Simulation summary

At the RPBE level, substitutional Ti on the Sc sublattice at the L12 Al3Sc Σ11[1-10](113) STGB (one solute atom per 1.11 nm²) (remark: not checked against measurements) shows an impurity segregation energy at the most favourable site with respect to a substitutional lattice site in bulk Al3Sc (negative = exothermic) of -0.17 eV.